DFT results

At the r2SCAN+rVV10 level, an N atom (bonded to N and O) of gaseous nitrous oxide (N2O) (isolated molecule) shows a d_N-N of 1.13 Å and a bond distance R(N–O) of 1.18 Å.

At the HISS level, an undercoordinated Si site (one dangling bond, three bonds to O) occupied by P instead of Si near the interface of SiO2 on {0001}-oriented 4H-SiC (4.6 Å into the amorphous SiO2 from interface 1, the Si face (0001) of 4H-SiC against SiO2) (remark: one site in one model; not checked against measurements) shows a passivation reaction energy (negative if exothermic) exchanging atoms with black P and Si (Fermi level at mid-gap of 4H-SiC) of 1.14 eV.

According to r2SCAN, an O atom (bonded to 2 In and 1 Zn; 2.84 Å from the defect) at an O vacancy holding one H (charge +1; as H on metal; the missing O was bonded to 1 In, 1 Ga and 2 Zn; nearest metals Ga at 1.9 Å, Zn at 2.0 Å, In at 2.3 Å, Zn at 2.6 Å and Ga at 3.5 Å) in InGaZnO4 (amorphous, low density, 5.53 g/cm³) (remark: not checked against measurements; a learned potential made the glass; without the cell's charged background, about 0.2 eV higher per unit of positive charge; with the core hole its sign may differ) has an initial-state chemical shift of the O 1s binding energy from its mean in the defect-free film of 0.35 eV and an initial-state ΔBE(O 1s) vs. the same atom without the defect of 0.27 eV.

According to HSE06 ΔSCF on r2SCAN+rVV10 geometries, a C atom (bonded to 3 H and N; one of 6 alike) of intact adsorbed Al(NMe2)3 on amorphous SiO2 with 4.1 OH groups/nm² (areal coverage of 0.69 per square nanometer) (remark: not checked against measurements; one small patch, and a learned potential made the glass; the surface is metastable, as it has a lower form; at best metastable, as a reacted form is lower) has a shift in carbon 1s binding energy from that of C bonded to 3 H and N in vapor-phase tris(dimethylamino)aluminum (TDMAA) of -0.04 eV.